First-principles data

Sr₂Pt₄ZnSb₃ (strontium platinum zinc antimonide) (P4̄m2, #115)
functional: r2SCAN
states at Fermi level with spin-orbit coupling: 0.39 per eV per atom

Cu2ZnSnSeS3 (P1)
functional: r²SCAN with spin–orbit coupling
valence spin splitting: 0.00 meV
valence spin splitting coefficient α: 0.16 eV Å
conduction spin splitting: 0.00 meV
conduction spin splitting coefficient α: 0.32 eV Å

Zr2Mn17 (Cm)
functional: r2SCAN
energy of formation: 0.0 eV per atom

Mg-Ir-Pt compound Mg₂IrPt (P4/mmm, #123)
functional: r2SCAN
width of hyperbolic range: 0.00 eV
mean interband ε2 from 800 to 2500 nm: 29